Formula & System & Method & Remark & Zero-point contribution to the precursor-state energy (referenced to the gas-phase molecule and pristine glass) [eV] \\
\hline
amorphous CaMgSi2O6 & reaction Ca-O + NH3 → Ca-NH2 + H-O of one molecule with one Ca-O bond, at one 2.41 Å bond picked as typical, with the attacked Ca bonded to 7 O, and the leaving O to 1 Si and 3 Ca at angles of 98°, 101° and 161° to the bond & r²SCAN+rVV10 & a learned potential made the glass; other bonds change too; includes a lasting rearrangement of the glass & 0.14 \\
Si$_{40}$O$_{40}$N$_{18}$C$_{10}$H$_{14}$ model of amorphous SiOCN with 11 at.% hydrogen & reaction Si-N + H2S → Si-SH + H-N of one molecule with one Si-N bond, one 1.72 Å Si-N bond singled out for a low TS, attacked Si center bearing 1 O and 3 N, outgoing N attached to 1 H and 2 Si with its other bonds 116° and 116° from the one that breaks & r²SCAN+rVV10 & the glass is a bond-switching model & 0.05 \\